compound	method	remark	hopping rate per path in the easiest direction at 25 °C [s⁻¹]	hopping rate per path in the easiest direction at 100 °C [s⁻¹]	hopping rate per path in the easiest direction at 250 °C [s⁻¹]	hopping rate per path in the easiest direction at 400 °C [s⁻¹]
lone Mo adatom on the Mg-alloyed Cu(100) surface, with Mg in 25% of top-layer sites	transition-state theory on RPBE with r2SCAN+rVV10's prefactor	not checked against measurements; the adatom is metastable, as it's lower once it enters or rearranges the surface; the added element's arrangement is assumed	31000	1.2e+06	8.3e+07	8.6e+08
a single W adatom on W(110) with Si in a quarter of its top layer	transition-state theory on RPBE with r2SCAN+rVV10's prefactor	not checked against measurements; the added element's arrangement is assumed	2.6e-10	7.3e-06	0.86	550
a single W adatom on two layers of pseudomorphic W on Mo(110)	transition-state theory on PBEsol with r2SCAN+rVV10's prefactor	not checked against measurements; the added element's arrangement is assumed	0.00019	0.30	1300	140000
a single Al adatom on Ir(111)	transition-state theory on RPBE with r2SCAN+rVV10's prefactor	the same calculation in r2SCAN+rVV10 missed its lab check on barriers	7.4e+08	4.3e+09	3.2e+10	9.8e+10